First-principles data

Within HSE, Cu2PbSiS4 [P3121] is found to have a calculated band-gap energy of 2.3 eV. In the lab, Cu2PbSiS4 (α, trigonal) shows a band gap of 1.69 eV. Zn2CuPd3 [P4/mmm] was studied in r²SCAN, where its calculated band-gap energy equals 0.0 eV. Within G0W0 with spin-orbit coupling, InTaCN2F4 [I-4m2] is found to have a calculated band-gap energy of 5.0 eV. luzonite Ga0.75Al0.25As [P-43m] was studied in DD-r2SCANH with spin-orbit coupling, where its calculated band-gap energy equals 1.6 eV. Experiment gives Ga0.75Al0.25As (alloy, F-43m) a band gap of 1.81 eV (film, 300 K, direct, reflectivity). GaGeNbO6 [P42nm] was studied in HSE, where its calculated band-gap energy equals 3.4 eV. Within HSE06+D3, NF3 [R3m] is found to have a calculated band-gap energy of 9.2 eV. TaTiCaNaO6 [P21] was studied in r²SCAN, where its calculated band-gap energy equals 3.2 eV. CuZrHf [Fmmm] was studied in r²SCAN, where its calculated band-gap energy equals 0.0 eV.